Task: estimate the r2SCAN result for MnNi₆H₃ in R3.
Answer: density 8.26 g/cm3, E_coh 3.85 eV per atom and DOS at the Fermi level 0.812 per eV per atom

Q: What does PBE give for Fe₉Rh₃Si₄ in P4̄3m?
A: The density is 8.09 g/cm3, the energy relative to competing phases is 32 meV/atom, the E_coh is 5.36 eV per atom and the DOS at the Fermi level is 0.31 per eV per atom.

Task: estimate the r2SCAN result for NaBH₄S₄ in Cc.
Answer: density 1.55 g/cm3 and E_coh 3.31 eV per atom

Task: estimate the PBE result for KNa₅O₃ in P2₁/m.
Answer: density 2.34 g/cm3 and E_coh 2.88 eV per atom

Task: estimate the PBE result for LiCrAs in P4/nmm.
Answer: density 4.79 g/cm3, energy relative to competing phases -6 meV/atom, E_coh 3.32 eV per atom and DOS at the Fermi level 0.47 per eV per atom

Q: What does r2SCAN give for orthorhombic CsAgCl₂?
A: The density is 4.30 g/cm3, the energy relative to competing phases is -4 meV/atom and the E_coh is 3.01 eV per atom.

Q: What does r²SCAN+rVV10 give for SrRuP in P213?
A: The density is 5.76 g/cm3, the energy relative to competing phases is 202 meV/atom, the E_coh is 4.81 eV per atom and the DOS at the Fermi level is 0.97 per eV per atom.

Q: What does r2SCAN give for LaB2C2 in P4/mbm?
A: The density is 5.28 g/cm3, the energy relative to competing phases is -99 meV/atom and the DOS at the Fermi level is 0.17 per eV per atom.

Q: What does r2SCAN give for K2LiLuSb2 in P-4m2?
A: The density is 4.20 g/cm3, the energy relative to competing phases is -40 meV/atom and the E_coh is 2.99 eV per atom.

Q: What does r²SCAN+rVV10 give for Sr₄Mn₇As₆Se₂ in Cm?
A: The density is 4.90 g/cm3, the energy relative to competing phases is 78 meV/atom and the E_coh is 3.95 eV per atom.

Task: estimate the r2SCAN result for NaMoF₄ in I4₁md.
Answer: density 3.91 g/cm3, energy relative to competing phases 10 meV/atom and E_coh 4.45 eV per atom

Task: estimate the r2SCAN result for antiperovskite Ca₃SnO in Pm3̄m.
Answer: density 3.79 g/cm3, energy relative to competing phases -60 meV/atom and E_coh 4.28 eV per atom

Task: estimate the r²SCAN+rVV10 result for Ca₂AuN in Cmcm.
Answer: density 6.24 g/cm3, energy relative to competing phases -36 meV/atom, E_coh 4.19 eV per atom and DOS at the Fermi level 0.08 per eV per atom

Q: What does r2SCAN give for Ca₂Ni₃ in P3̄m1?
A: The density is 3.83 g/cm3, the E_coh is 3.72 eV per atom and the DOS at the Fermi level is 0.715 per eV per atom.

Task: estimate the r²SCAN+U result for MnTa₂O₅F₂ in C2/c.
Answer: density 7.18 g/cm3 and energy relative to competing phases 17 meV/atom

Q: What does r²SCAN+rVV10 give for Ti₃S₂Br₆ in P3̄m1?
A: The density is 4.24 g/cm3, the energy relative to competing phases is 24 meV/atom, the E_coh is 4.15 eV per atom and the DOS at the Fermi level is 0.19 per eV per atom.

Task: estimate the r²SCAN+rVV10 result for NiPtTaTe₂ in Pnma.
Answer: density 10.93 g/cm3, energy relative to competing phases 75 meV/atom, E_coh 5.31 eV per atom and DOS at the Fermi level 0.54 per eV per atom

Task: estimate the r2SCAN result for B20 cobalt monosilicide in P2₁3 (no spin).
Answer: density 6.86 g/cm3, E_coh 5.18 eV per atom and DOS at the Fermi level 0.14 per eV per atom
Experimentally, CoSi (cubic, P213) has a density of 6.65 g/cm³.

Q: What does r²SCAN+rVV10 give for KWOF₅ in I4mm?
A: The density is 3.06 g/cm3, the energy relative to competing phases is 39 meV/atom and the E_coh is 4.99 eV per atom.

Q: What does r2SCAN give for Nb₂RuB₆ in P6/mmm?
A: The density is 7.21 g/cm3, the E_coh is 6.74 eV per atom and the DOS at the Fermi level is 0.357 per eV per atom.

Task: estimate the r2SCAN result for Y₃Pt₃Ga₈ in C2/m.
Answer: density 9.27 g/cm3, E_coh 4.59 eV per atom and DOS at the Fermi level 0.302 per eV per atom

Q: What does r²SCAN+rVV10 give for LiTl₄Cl₅ in P4/m?
A: The density is 6.28 g/cm3, the energy relative to competing phases is 40 meV/atom and the E_coh is 3.12 eV per atom.

Q: What does r2SCAN give for B20 manganese silicide?
A: The density is 5.83 g/cm3, the energy relative to competing phases is -16 meV/atom, the E_coh is 4.28 eV per atom and the DOS at the Fermi level is 0.25 per eV per atom.
Measurements on it find a density of 5.9 g/cm³ (288 K).

Task: estimate the r2SCAN result for rhodium orthovanadate (RhVO₄) in Cmm2.
Answer: density 5.90 g/cm3, energy relative to competing phases 24 meV/atom and E_coh 5.41 eV per atom

Q: What does r2SCAN give for CuInMo2O8 in C2/m?
A: The density is 4.35 g/cm3, the energy relative to competing phases is 36 meV/atom and the E_coh is 5.18 eV per atom.

Q: What does r2SCAN give for Mn₆FeIr₂Ga in I4₁md?
A: The density is 10.21 g/cm3, the energy relative to competing phases is 35 meV/atom, the E_coh is 4.41 eV per atom and the DOS at the Fermi level is 0.53 per eV per atom.

Task: estimate the LAK result for open-framework elemental silicon (Si24) in Cmcm.
Answer: density 2.13 g/cm3 and energy relative to competing phases 123 meV/atom
Experimentally, it has a density of 2.163 g/cm³ (Si24).

Q: What does r2SCAN give for Rb₃AsF₆ in C2/m?
A: The density is 3.67 g/cm3, the energy relative to competing phases is 106 meV/atom and the E_coh is 3.66 eV per atom.

Q: What does r2SCAN give for LaMnFeSi₂ in I4̄m2?
A: The density is 5.80 g/cm3 and the E_coh is 4.77 eV per atom.

Q: What does r2SCAN give for Ag₂HgO₂ in P4₁2₁2?
A: The density is 9.19 g/cm3, the energy relative to competing phases is -19 meV/atom and the E_coh is 2.65 eV per atom.

Task: estimate the r2SCAN result for V₄GaC₃ in P6₃/mmc.
Answer: density 6.22 g/cm3, energy relative to competing phases -3 meV/atom, E_coh 6.15 eV per atom and DOS at the Fermi level 0.36 per eV per atom

Task: estimate the r²SCAN+U result for Sr2AgFeO6 in I4/m.
Answer: density 5.91 g/cm3, energy relative to competing phases 100 meV/atom and DOS at the Fermi level 0.05 per eV per atom